compound; space group; functional; computed band gap [eV]; experiment
stannite Cu2CdSnSe4; No. 121; r²SCAN; 0.00; band gap 0.89 eV (tetragonal)